Calculated properties

Q: What does harmonic transition-state theory on RPBE//rev-vdW-DF2 give for CCHCHCHCCH2CH2CHO* → CCHCHCHCCH2CH2CO* + H* on Rh(111)?
A: The base-10 logarithm of the forward reaction rate constant in s⁻¹ at 200 °C is 13.0, the base-10 logarithm of the forward reaction rate constant in s⁻¹ at 300 °C is 13.1, the base-10 logarithm of the forward reaction rate constant in s⁻¹ at 400 °C is 13.1 and the log10 of the reverse reaction rate per site in s⁻¹ at unit coverages and 300 °C is 5.2.

Task: estimate the harmonic transition-state theory on RPBE//rev-vdW-DF2 result for CHC(O)CF2O* → CHC(CF2)O* + O* on Cu(111).
Answer: base-10 logarithm of the forward reaction rate constant in s⁻¹ at 200 °C -2.4, base-10 logarithm of the forward reaction rate constant in s⁻¹ at 300 °C 0.4, base-10 logarithm of the forward reaction rate constant in s⁻¹ at 400 °C 2.3 and log10 of the reverse reaction rate per site in s⁻¹ at unit coverages and 300 °C 9.2

Task: estimate the harmonic transition-state theory on RPBE//rev-vdW-DF2 result for surface decomposition of CH2OH* to HCHO* + H* on the Al termination of Al3Ti(110).
Answer: base-10 logarithm of the forward reaction rate constant in s⁻¹ at 200 °C 5.0, base-10 logarithm of the forward reaction rate constant in s⁻¹ at 300 °C 6.3, base-10 logarithm of the forward reaction rate constant in s⁻¹ at 400 °C 7.3 and log10 of the reverse reaction rate per site in s⁻¹ at unit coverages and 300 °C 5.9

Task: estimate the harmonic transition-state theory on optB88-vdW//rev-vdW-DF2 result for the reaction MoO3* → MoO2* + O* on Mo(110) (remark: the same calculation in rev-vdW-DF2 missed its lab check on barriers).
Answer: base-10 logarithm of the forward reaction rate constant in s⁻¹ at 200 °C 9.5, base-10 logarithm of the forward reaction rate constant in s⁻¹ at 300 °C 10.0, base-10 logarithm of the forward reaction rate constant in s⁻¹ at 400 °C 10.4, log10 of the reverse reaction rate per site in s⁻¹ at unit coverages and 300 °C 3.6 and log10 of the reactive sticking coefficient at 300 °C 0.0

Q: What does harmonic transition-state theory on RPBE//rev-vdW-DF2 give for decomposition of adsorbed CH2C(C)C(C)CO to adsorbed CH2C(C)CC and adsorbed CO on the Ru(0001) surface?
A: The base-10 logarithm of the forward reaction rate constant in s⁻¹ at 200 °C is 6.3, the base-10 logarithm of the forward reaction rate constant in s⁻¹ at 300 °C is 7.5, the base-10 logarithm of the forward reaction rate constant in s⁻¹ at 400 °C is 8.4 and the log10 of the reverse reaction rate per site in s⁻¹ at unit coverages and 300 °C is 0.5.

Q: What does harmonic transition-state theory on RPBE//rev-vdW-DF2 give for the reaction SiClOH* → OH* + SiCl* on Mo/Si-terminated tetragonal MoSi2(110)?
A: The base-10 logarithm of the forward reaction rate constant in s⁻¹ at 200 °C is 0.6, the base-10 logarithm of the forward reaction rate constant in s⁻¹ at 300 °C is 2.5, the base-10 logarithm of the forward reaction rate constant in s⁻¹ at 400 °C is 3.9 and the log10 of the reverse reaction rate per site in s⁻¹ at unit coverages and 300 °C is 5.6.

Q: What does harmonic transition-state theory on RPBE//rev-vdW-DF2 give for the reaction Al(Me-amd)(CH3)* → Al(CH3)* + Me-amd* on Ni(111) (Me-amd: N,N'-dimethylacetamidinate)?
A: The base-10 logarithm of the forward reaction rate constant in s⁻¹ at 200 °C is 9.9, the base-10 logarithm of the forward reaction rate constant in s⁻¹ at 300 °C is 10.5, the base-10 logarithm of the forward reaction rate constant in s⁻¹ at 400 °C is 11.0 and the log10 of the reverse reaction rate per site in s⁻¹ at unit coverages and 300 °C is 8.1.

Task: estimate the harmonic transition-state theory on rev-vdW-DF2 result for the reaction SiF2CH3* → SiFCH3* + F* on Ni-terminated δ-Ni2Si(100) (axes b < a < c) (remark: this method missed its lab check on barriers).
Answer: base-10 logarithm of the forward reaction rate constant in s⁻¹ at 200 °C 3.9, base-10 logarithm of the forward reaction rate constant in s⁻¹ at 300 °C 5.5, base-10 logarithm of the forward reaction rate constant in s⁻¹ at 400 °C 6.6 and log10 of the reverse reaction rate per site in s⁻¹ at unit coverages and 300 °C 10.6

Q: What does harmonic transition-state theory on RPBE//rev-vdW-DF2 give for the reaction W((CH3)3CN)2(N(CH3)2)* → W((CH3)3CN)2* + N(CH3)2* on Si-terminated tetragonal WSi2(112) (remark: the barrier may be too low, as DFT didn't follow the whole path)?
A: The base-10 logarithm of the forward reaction rate constant in s⁻¹ at 200 °C is 12.4, the base-10 logarithm of the forward reaction rate constant in s⁻¹ at 300 °C is 12.6, the base-10 logarithm of the forward reaction rate constant in s⁻¹ at 400 °C is 12.8 and the log10 of the reverse reaction rate per site in s⁻¹ at unit coverages and 300 °C is 1.6.

Task: estimate the harmonic transition-state theory on r2SCAN+rVV10//rev-vdW-DF2 result for the reaction CNH* → CN* + H* on Si-terminated TaSi2(10-12) (remark: the same calculation in rev-vdW-DF2 missed its lab check on barriers; the surface itself rearranges; the barrier may be far too high, as the path may not begin at the reactant's lowest pose).
Answer: base-10 logarithm of the forward reaction rate constant in s⁻¹ at 200 °C 1.0, base-10 logarithm of the forward reaction rate constant in s⁻¹ at 300 °C 3.3, base-10 logarithm of the forward reaction rate constant in s⁻¹ at 400 °C 4.9 and log10 of the reverse reaction rate per site in s⁻¹ at unit coverages and 300 °C 3.5

Task: estimate the harmonic transition-state theory on rev-vdW-DF2 result for WO2(C2H5)Cl* → WO2(C2H4)Cl* + H* on W(110) (remark: this method missed its lab check on barriers).
Answer: base-10 logarithm of the forward reaction rate constant in s⁻¹ at 200 °C 4.0, base-10 logarithm of the forward reaction rate constant in s⁻¹ at 300 °C 5.5, base-10 logarithm of the forward reaction rate constant in s⁻¹ at 400 °C 6.5 and log10 of the reverse reaction rate per site in s⁻¹ at unit coverages and 300 °C -1.9

Task: estimate the harmonic transition-state theory on RPBE//rev-vdW-DF2 result for the reaction AlH3(N(CH3)3)* → AlH3* + N(CH3)3* on Al/Ni-terminated NiAl(110) precovered with 1.8 (Cp) per nm² (1.64 nm² cell) (remark: only an estimate, as no saddle converged; may be too fast, as any rise to the separated fragments isn't counted).
Answer: base-10 logarithm of the forward reaction rate constant in s⁻¹ at 200 °C 10.8, base-10 logarithm of the forward reaction rate constant in s⁻¹ at 300 °C 11.4, base-10 logarithm of the forward reaction rate constant in s⁻¹ at 400 °C 11.8 and log10(reaction probability per collision from the gas) at 300 °C, site blocking by the layer ignored -0.2

Task: estimate the harmonic transition-state theory on r2SCAN+rVV10//rev-vdW-DF2 result for the reaction Ta((CH3)3CN)(CH3NCH2)(N(CH3)2)2* → Ta((CH3)3CN)(N(CH3)2)2* + CH3NCH2* on N-terminated ε-TaN(10-11) (remark: the same calculation in rev-vdW-DF2 missed its lab check on barriers).
Answer: base-10 logarithm of the forward reaction rate constant in s⁻¹ at 200 °C 9.8, base-10 logarithm of the forward reaction rate constant in s⁻¹ at 300 °C 10.4, base-10 logarithm of the forward reaction rate constant in s⁻¹ at 400 °C 10.7 and log10 of the reverse reaction rate per site in s⁻¹ at unit coverages and 300 °C -10.3

Task: estimate the harmonic transition-state theory on r2SCAN+rVV10//rev-vdW-DF2 result for the reaction Al(CH3CH(CH2)CH3)(MeCp)* → Al(MeCp)* + CH3CH(CH2)CH3* on Al/Sc-terminated Al3Sc(111) (remark: the same calculation in rev-vdW-DF2 missed its lab check on barriers).
Answer: base-10 logarithm of the forward reaction rate constant in s⁻¹ at 200 °C 5.3, base-10 logarithm of the forward reaction rate constant in s⁻¹ at 300 °C 6.6, base-10 logarithm of the forward reaction rate constant in s⁻¹ at 400 °C 7.5 and log10 of the reverse reaction rate per site in s⁻¹ at unit coverages and 300 °C 3.6

Task: estimate the harmonic transition-state theory on rev-vdW-DF2 result for cyclo[CH(SiI)CHCHCHCH](ads) → Cp(ads) + SiI(ads) on the mixed Ru/Si-terminated (110) surface of CsCl-structured RuSi (remark: this method missed its lab check on barriers).
Answer: base-10 logarithm of the forward reaction rate constant in s⁻¹ at 200 °C 5.3, base-10 logarithm of the forward reaction rate constant in s⁻¹ at 300 °C 6.6, base-10 logarithm of the forward reaction rate constant in s⁻¹ at 400 °C 7.6 and log10 of the reverse reaction rate per site in s⁻¹ at unit coverages and 300 °C 10.3

Task: estimate the harmonic transition-state theory on RPBE//rev-vdW-DF2 result for the dissociation of adsorbed AlH3F into adsorbed AlH2F and H on the Al/Rh-terminated RhAl(110) surface.
Answer: base-10 logarithm of the forward reaction rate constant in s⁻¹ at 200 °C 12.6, base-10 logarithm of the forward reaction rate constant in s⁻¹ at 300 °C 12.7, base-10 logarithm of the forward reaction rate constant in s⁻¹ at 400 °C 12.8 and log10 of the reverse reaction rate per site in s⁻¹ at unit coverages and 300 °C 7.6

Task: estimate the harmonic transition-state theory on r2SCAN+rVV10//rev-vdW-DF2 result for SiHI2_ad → SiHI_ad + I_ad on PtSi (011) (Si-terminated, axes b < a < c) (remark: the same calculation in rev-vdW-DF2 missed its lab check on barriers; the saddle has no imaginary mode on a rigid slab).
Answer: base-10 logarithm of the forward reaction rate constant in s⁻¹ at 200 °C 10.3, base-10 logarithm of the forward reaction rate constant in s⁻¹ at 300 °C 10.6, base-10 logarithm of the forward reaction rate constant in s⁻¹ at 400 °C 10.9 and log10 of the reverse reaction rate per site in s⁻¹ at unit coverages and 300 °C 6.8

Q: What does harmonic transition-state theory on RPBE//rev-vdW-DF2 give for the reaction H2O* + O* → 2 OH* on Si-terminated NiSi2(111)?
A: The common logarithm of the rate constant of the forward reaction in s⁻¹ per site, at 200 °C and unit coverages is 11.5, the common logarithm of the rate constant of the forward reaction in s⁻¹ per site, at 300 °C and unit coverages is 11.6, the common logarithm of the rate constant of the forward reaction in s⁻¹ per site, at 400 °C and unit coverages is 11.7 and the log10 of the reverse reaction rate per site in s⁻¹ at unit coverages and 300 °C is -4.7.

Q: What does harmonic transition-state theory on optB88-vdW//rev-vdW-DF2 give for the elementary step *Al(CH3CH(CH2)CH3)F2 → *Al(CH3CH(CH2)CH3)F + *F on IrAl(110) (Al/Ir-terminated) (remark: the same calculation in rev-vdW-DF2 missed its lab check on barriers)?
A: The base-10 logarithm of the forward reaction rate constant in s⁻¹ at 200 °C is 5.0, the base-10 logarithm of the forward reaction rate constant in s⁻¹ at 300 °C is 6.4, the base-10 logarithm of the forward reaction rate constant in s⁻¹ at 400 °C is 7.5, the log10 of the reverse reaction rate per site in s⁻¹ at unit coverages and 300 °C is 11.8 and the log10 of the reactive sticking coefficient at 300 °C is 0.0.

Q: What does harmonic transition-state theory on rev-vdW-DF2 give for SiH3F_ad → SiH2F_ad + H_ad on IrSi (011) (Si-terminated, axes b < a < c) (remark: this method missed its lab check on barriers; it probably has a faster way to split; DFT didn't follow the whole path; the saddle is mainly another motion than the bond's breaking)?
A: The base-10 logarithm of the forward reaction rate constant in s⁻¹ at 200 °C is 12.1, the base-10 logarithm of the forward reaction rate constant in s⁻¹ at 300 °C is 12.1, the base-10 logarithm of the forward reaction rate constant in s⁻¹ at 400 °C is 12.1, the log10 of the reverse reaction rate per site in s⁻¹ at unit coverages and 300 °C is -0.8 and the log10 of the reactive sticking coefficient at 300 °C is -0.6.

Q: What does harmonic transition-state theory on r2SCAN+rVV10//rev-vdW-DF2 give for surface decomposition of SiCl3F* to SiCl2F* + Cl* on the Si termination of Mo3Si(110) (remark: the same calculation in rev-vdW-DF2 missed its lab check on barriers; DFT didn't follow the whole path)?
A: The base-10 logarithm of the forward reaction rate constant in s⁻¹ at 200 °C is 9.1, the base-10 logarithm of the forward reaction rate constant in s⁻¹ at 300 °C is 9.6, the base-10 logarithm of the forward reaction rate constant in s⁻¹ at 400 °C is 10.0, the log10 of the reverse reaction rate per site in s⁻¹ at unit coverages and 300 °C is 1.7 and the log10 of the reactive sticking coefficient at 300 °C is -2.9.

Task: estimate the harmonic transition-state theory on rev-vdW-DF2 result for loss of one Cl atom from adsorbed AlHCl to the surface, forming AlH* and Cl*, on Al-terminated CuAl2(001) (θ phase) (remark: this method missed its lab check on barriers).
Answer: base-10 logarithm of the forward reaction rate constant in s⁻¹ at 200 °C 8.4, base-10 logarithm of the forward reaction rate constant in s⁻¹ at 300 °C 9.1, base-10 logarithm of the forward reaction rate constant in s⁻¹ at 400 °C 9.6 and log10 of the reverse reaction rate per site in s⁻¹ at unit coverages and 300 °C 9.0

Q: What does harmonic transition-state theory on RPBE//rev-vdW-DF2 give for the reaction Co(tmeda)* → Co* + tmeda* on Co(0001) (tmeda: tetramethylethylenediamine)?
A: The base-10 logarithm of the forward reaction rate constant in s⁻¹ at 200 °C is -3.7, the base-10 logarithm of the forward reaction rate constant in s⁻¹ at 300 °C is -0.8, the base-10 logarithm of the forward reaction rate constant in s⁻¹ at 400 °C is 1.2 and the log10 of the reverse reaction rate per site in s⁻¹ at unit coverages and 300 °C is 12.0.

Q: What does harmonic transition-state theory on optB88-vdW//rev-vdW-DF2 give for H loss from adsorbed Mo(NH)I2 to give MoNI2* and H* on β-Mo2N(001) with Mo/N termination (remark: the same calculation in rev-vdW-DF2 missed its lab check on barriers; the program warned about an electronic state)?
A: The base-10 logarithm of the forward reaction rate constant in s⁻¹ at 200 °C is 0.6, the base-10 logarithm of the forward reaction rate constant in s⁻¹ at 300 °C is 2.8 and the base-10 logarithm of the forward reaction rate constant in s⁻¹ at 400 °C is 4.3.

Q: What does harmonic transition-state theory on r2SCAN+rVV10//rev-vdW-DF2 give for the surface reaction SiO(ads) → O(ads) + Si(ads) on Ir(211) (remark: the same calculation in rev-vdW-DF2 missed its lab check on barriers; the saddle has no imaginary mode on a rigid slab)?
A: The base-10 logarithm of the forward reaction rate constant in s⁻¹ at 200 °C is -3.0, the base-10 logarithm of the forward reaction rate constant in s⁻¹ at 300 °C is -0.2, the base-10 logarithm of the forward reaction rate constant in s⁻¹ at 400 °C is 1.7, the log10 of the reverse reaction rate per site in s⁻¹ at unit coverages and 300 °C is 0.1 and the log10 of the reactive sticking coefficient at 300 °C is 0.0.

Q: What does harmonic transition-state theory on optB88-vdW//rev-vdW-DF2 give for the reaction cyclo[CH(SiH2)CHCHCHCH]* → (Cp)* + SiH2* on Ni/Si-terminated NiSi(010) (axes b < a < c) (remark: the same calculation in rev-vdW-DF2 missed its lab check on barriers)?
A: The base-10 logarithm of the forward reaction rate constant in s⁻¹ at 200 °C is 6.0, the base-10 logarithm of the forward reaction rate constant in s⁻¹ at 300 °C is 7.3, the base-10 logarithm of the forward reaction rate constant in s⁻¹ at 400 °C is 8.2 and the log10 of the reverse reaction rate per site in s⁻¹ at unit coverages and 300 °C is 4.7.

Q: What does harmonic transition-state theory on rev-vdW-DF2 give for the reaction Ta(C2H5)F4* + H* → TaF4* + C2H6* on Al-terminated Al3Ta(110) (remark: this method missed its lab check on barriers; a lower minimum lies just before the saddle)?
A: The common logarithm of the rate constant of the forward reaction in s⁻¹ per site, at 200 °C and unit coverages is 8.5, the common logarithm of the rate constant of the forward reaction in s⁻¹ per site, at 300 °C and unit coverages is 9.3 and the common logarithm of the rate constant of the forward reaction in s⁻¹ per site, at 400 °C and unit coverages is 9.9.

Task: estimate the harmonic transition-state theory on r2SCAN+rVV10//rev-vdW-DF2 result for the reaction SiI2* → SiI* + I* on Si-terminated C49-TiSi2(021) (axes a < c < b) (remark: the same calculation in rev-vdW-DF2 missed its lab check on barriers; an adsorbate has partly split; the saddle has no imaginary mode on a rigid slab).
Answer: base-10 logarithm of the forward reaction rate constant in s⁻¹ at 200 °C 12.1, base-10 logarithm of the forward reaction rate constant in s⁻¹ at 300 °C 12.2 and base-10 logarithm of the forward reaction rate constant in s⁻¹ at 400 °C 12.2

Task: estimate the harmonic transition-state theory on r2SCAN+rVV10//rev-vdW-DF2 result for Ti(HF)(NH)F* dissociation into Ti(NH)F* and HF* on the N/Ti-terminated TiN(100) surface (remark: the same calculation in rev-vdW-DF2 missed its lab check on barriers; freeing the products takes more than this barrier; a reactant or product has no intact minimum).
Answer: base-10 logarithm of the forward reaction rate constant in s⁻¹ at 200 °C 10.1, base-10 logarithm of the forward reaction rate constant in s⁻¹ at 300 °C 10.6 and base-10 logarithm of the forward reaction rate constant in s⁻¹ at 400 °C 11.0

Task: estimate the harmonic transition-state theory on r2SCAN+rVV10//rev-vdW-DF2 result for the reaction N2* → 2 N* on Si-terminated ZrSi2(021) (axes c < a < b) (remark: the same calculation in rev-vdW-DF2 missed its lab check on barriers).
Answer: base-10 logarithm of the forward reaction rate constant in s⁻¹ at 200 °C 0.1, base-10 logarithm of the forward reaction rate constant in s⁻¹ at 300 °C 2.1, base-10 logarithm of the forward reaction rate constant in s⁻¹ at 400 °C 3.5, log10 of the reverse reaction rate per site in s⁻¹ at unit coverages and 300 °C -16.0 and log10 of the reactive sticking coefficient at 300 °C -10.4